Simulation summary

With BLYP+D3, we obtain for an atomically thin sheet of ordered In0.5Ga0.5S (parallel bilayer, S-on-In stacking) (remark: doubtful) a conduction band minimum below the vacuum level of 4.44 eV.

Calculations on an atomically thin sheet of indium(II) sulfide (bilayer, parallel stacking, S over S) with revPBE yield a conduction band minimum below the vacuum level of 4.52 eV.

Calculations on an atomically thin sheet of PbSb2Te4 (parallel bilayer, Te-on-Sb stacking) with rev-vdW-DF2 yield a conduction band minimum below the vacuum level of 4.51 eV.

With r2SCAN, we obtain for an atomically thin sheet of PtSSe (parallel bilayer, S-on-Pt stacking) (remark: doubtful) a conduction band minimum below the vacuum level of 4.24 eV.

Calculations on an atomically thin sheet of BiSbSeTe2 with PBEsol+D3 (remark: doubtful) yield a conduction band minimum below the vacuum level of 4.51 eV.

Calculations on an atomically thin sheet of SnBiSbTe4 with rev-vdW-DF2 yield a conduction band minimum below the vacuum level of 4.48 eV.

With LDA, we obtain for a sheet of Sb2Se2Te (two layers, turned 180°, Se over Sb) (remark: doubtful) a conduction band minimum below the vacuum level of 4.53 eV.

With PBE+D3(BJ), we obtain for an atomically thin sheet of indium(II) selenide (bilayer, parallel stacking, Se over Se) a conduction band minimum below the vacuum level of 4.53 eV.

With r2SCAN+D3(BJ), we obtain for an atomically thin sheet of ordered In0.5Ga0.5Se (bilayer, parallel stacking, Se over Se) (remark: doubtful) a conduction band minimum below the vacuum level of 4.56 eV.

Calculations on an atomically thin sheet of MoSeTe with LDA (remark: doubtful) yield a conduction band minimum below the vacuum level of 4.21 eV.

Calculations on an atomically thin sheet of ScBiSe2Te (two monolayers stacked with a 180° twist, tellurium above bismuth) with LDA (remark: doubtful) yield a conduction band minimum below the vacuum level of 4.02 eV.

With PBEsol+D3(BJ), we obtain for a sheet of BiSbTe3 (two layers, parallel, Te over Sb) (remark: doubtful) a conduction band minimum below the vacuum level of 4.25 eV.

Calculations on a sheet of GeC (two layers, parallel, C over C) with SCAN yield a conduction band minimum below the vacuum level of 3.34 eV.

Calculations on an atomically thin sheet of Bi2Te2S (bilayer, parallel stacking, Te over Te) with r2SCAN+rVV10 yield a conduction band minimum below the vacuum level of 4.51 eV.

Calculations on an atomically thin sheet of WSeTe with PBE+D3(BJ) (remark: doubtful) yield a conduction band minimum below the vacuum level of 3.82 eV.

Calculations on an atomically thin sheet of ordered AlSe0.5S0.5 (two stacked monolayers, same orientation, selenium over hollow sites) with revPBE+D3(BJ) (remark: doubtful) yield a conduction band minimum below the vacuum level of 4.06 eV.

Calculations on an atomically thin sheet of platinum(IV) sulfide (double layer, interlayer rotation 180°, S over a subsurface S site) with rev-vdW-DF2 (remark: doubtful) yield a conduction band minimum below the vacuum level of 4.78 eV.

Calculations on a sheet of SnSSe (two layers, turned 180°, Se over Se) with rev-vdW-DF2 (remark: doubtful) yield a conduction band minimum below the vacuum level of 5.79 eV.

Calculations on an atomically thin sheet of WSSe (two stacked monolayers, same orientation, selenium over hollow sites) with r2SCAN+rVV10 (remark: doubtful) yield a conduction band minimum below the vacuum level of 4.63 eV.

With HSE06, we obtain for an atomically thin sheet of tungsten telluride a conduction band minimum below the vacuum level of 3.35 eV.

Calculations on a sheet of WS2 (two layers, turned 180°, S over a hollow) with HSE06 yield a conduction band minimum below the vacuum level of 3.65 eV.

Calculations on an atomically thin sheet of tin(IV) selenide (two stacked monolayers, same orientation, selenium above deeper-lying selenium) with r2SCAN yield a conduction band minimum below the vacuum level of 5.28 eV.

With PBE+D3(BJ), we obtain for a sheet of SbGaSe2Te (remark: doubtful) a conduction band minimum below the vacuum level of 4.31 eV.

Calculations on a sheet of InGaO2 (two layers, turned 180°, O over a hollow) with PBE+D3(BJ) (remark: doubtful: the smearing may have much effect on the result) yield a conduction band minimum below the vacuum level of 7.19 eV.